Computed values

B on Si's site with added H near the interface of SiO2 on Si(001), 3.7 Å into the Si from interface 1; r2SCAN (remark: one site in one model; one charge is only metastable; the passivant doesn't stay bonded at the defect; its depth differs with its charge; the same calculation in HSE06 missed its lab check); transition level above valence band of Si (0/-1): 1.02 eV; transition level above valence band of Si (-1/-2): 1.23 eV